First-principles data

With DFT-r2SCAN, we obtain for AgS in C2/m an a of 7.117 Å, a b-axis lattice constant of 3.613 Å, a lattice parameter c of 6.609 Å, a D_calc of 5.957 g/cm^3, an avg. NN distance r_NN of 2.447 Å and a mean bond length at the S site for 3-fold coordination of 2.448 Å.
Calculations on YAgSn2S4 in P2/m (+1% uniaxial strain along [001]) with DFT-r2SCAN yield an a of 6.821 Å, a b-axis lattice constant of 4.011 Å, a lattice parameter c of 7.182 Å, a D_calc of 5.035 g/cm^3, an avg. NN distance r_NN of 2.807 Å and a d_min(Y–first shell) of 2.764 Å.
Calculations on In3GaAs4 in P-4m2, No. 115 ((110) biaxial strain, ε = +0.75%) with DFT-r2SCAN yield an a of 4.237 Å, a lattice parameter c of 12.12 Å, a D_calc of 5.451 g/cm^3, an avg. NN distance r_NN of 2.588 Å, a d_min(As–first shell) of 2.510 Å and a maximum first-shell bond length around arsenic of 2.641 Å.
With rVV10, we obtain for Ge6SSeTe4 in P3m1, No. 156 an a of 4.164 Å, a lattice parameter c of 21.75 Å, a D_calc of 5.375 g/cm^3 and an avg. NN distance r_NN of 2.798 Å.